DFT results

O_C defect near the polar-face SiO$_2$/4H-SiC interface, 0.1 Å from the C-face 4H-SiC (000-1) interface (interface 2) into the amorphous SiO$_2$, bonded to 4 Si; HSE06 hybrid DFT (remark: one site in one model; this method missed its lab check); thermodynamic charge-state transition energy (+1/0) measured from the valence band top of amorphous SiO$_2$: 4.17 eV; E$_c$ − E(+1/0), amorphous SiO$_2$: 3.30 eV
interstitial O near the interface of SiO$_2$ with GaN of either polarity, 0.2 Å into the GaN from interface 1, the Ga face, (0001), of GaN against SiO2, bonded to 4 Ga at charge +2, bonded to 3 Ga at charge -2; HSE06 hybrid DFT (remark: one site in one model; includes a wider rearrangement of the stack; the defect moves or rebonds away from this site; its depth differs with its charge; this method missed its lab check); thermodynamic charge-state transition energy (+1/0) measured from the valence band top of amorphous SiO$_2$: 2.38 eV; E$_c$ − E(+1/0), amorphous SiO$_2$: 5.09 eV
interstitial hydrogen near the interface between amorphous La$_2$O$_3$ and the underlying amorphous SiO$_2$, layer: amorphous La$_2$O$_3$, distance from interface 1: 3.1 Å, bonded atoms: 1 La + 1 O (charge +1), 3 La (charge -1); HSE06 hybrid DFT (remark: one site in one model; a metastable level; the H stays a proton, with its electrons on the stack's own atoms; this method missed its lab check); thermodynamic charge-state transition energy (0/-1) measured from the valence band top of amorphous SiO$_2$: 4.72 eV; E$_c$ − E(0/-1), amorphous SiO$_2$: 2.75 eV
As on Si's site near the interface of SiO2 on Si3N4, 1.1 Å into the amorphous SiO2 from interface 2, at a site bonded to 1 N + 3 O; HSE06 hybrid DFT (remark: one site in one model; this method missed its lab check); thermodynamic charge-state transition energy (0/-1) measured from the valence band top of amorphous SiO$_2$: 3.50 eV; E$_c$ − E(0/-1), amorphous SiO$_2$: 3.97 eV
interstitial H near the interface of orthorhombic HfO2(100) on amorphous SiO2, 0.9 Å into the amorphous SiO2 from interface 1, bonded to 1 O at charge +1, bonded to 1 Si at charge -1; HSE06 hybrid DFT (remark: one site in one model; a metastable level; the H stays a proton, with its electrons on the stack's own atoms; this method missed its lab check); thermodynamic charge-state transition energy (0/-1) measured from the valence band top of amorphous SiO$_2$: 2.80 eV; E$_c$ − E(0/-1), amorphous SiO$_2$: 4.67 eV
interstitial H near the interface of SiO2 on relaxed Si0.25Ge0.75(001), 8.7 Å inside Si$_{0.25}$Ge$_{0.75}$ from interface 1, neighbours 1 Ge + 1 Si (charge +1) and 1 Si (charge -1); HSE06 hybrid DFT (remark: one site in one model; a metastable level; its depth differs with its charge; this method missed its lab check); thermodynamic charge-state transition energy (0/-1) measured from the valence band top of amorphous SiO$_2$: 4.58 eV; E$_c$ − E(0/-1), amorphous SiO$_2$: 2.89 eV
O vacancy near the interface of SiO$_2$ on the polar faces of Al$_{0.25}$Ga$_{0.75}$N, interface 1, a-SiO$_2$ on the metal face of Al$_{0.25}$Ga$_{0.75}$N(0001), 4.4 Å into the SiO$_2$, site coordinated by 2 Si; HSE06 hybrid DFT (remark: one site in one model; includes a wider rearrangement of the stack; not converged with the cell's size; this method missed its lab check); thermodynamic charge-state transition energy (+1/0) measured from the valence band top of amorphous SiO$_2$: 4.16 eV; E$_c$ − E(+1/0), amorphous SiO$_2$: 3.31 eV
C dangling-bond defect with three C back-bonds near the SiO$_2$/diamond(111) interface, 0.9 Å into the diamond from interface 2; HSE06 hybrid DFT (remark: one site in one model; this method failed its lab check on Si and SiC); thermodynamic charge-state transition energy (0/-1) measured from the valence band top of amorphous SiO$_2$: 6.64 eV; E$_c$ − E(0/-1), amorphous SiO$_2$: 0.83 eV